DFT results

monoclinic Cs3La3S5Te in Cm, No. 8 by LDA (remark: doubtful: it includes the strain energy of another functional's geometry) -> heat of formation -1.86 eV/atom
orthorhombic ordered ZrTa0.5Nb0.5Ge in Immm, No. 71 by PET-OMat-S (machine-learned potential) -> atomic volume 18.8 Å³ per atom
monoclinic BCuSeTe in Cc, No. 9 by GGA-PBEsol (remark: doubtful) -> one-third of the trace of the high-frequency dielectric tensor 11.35, orientationally averaged refractive index in the long-wavelength limit 3.368
monoclinic Cr2InS3Sc6 in C2/m, No. 12 by HSE06 (remark: not the ground state) -> atomic volume 20.4 Å³ per atom
cubic Fe5Hf in F-43m, No. 216, 5 GPa by optB88-vdW -> net magnetic moment μ 1.62 Bohr magnetons per atom
orthorhombic ordered Ba2In2.5Ga0.5Si in Imm2, No. 44 by GGA-PBEsol -> electronic density of states near the Fermi level (within about 0.4 eV) 0.569 states/eV per atom, maximum zone-centre phonon frequency ω_max of the modelled cell 262.5 cm^-1
tetragonal Ge5Sn in P-4m2, No. 115 by r²SCAN -> atomic volume 24.8 Å³ per atom
orthorhombic KLaO6Ti2 in Imm2, No. 44 by MACE-MPA-0+D3(BJ) (machine-learned potential) -> lowest Γ-point phonon frequency excluding acoustic modes (imaginary reported as negative) -68.93 cm^-1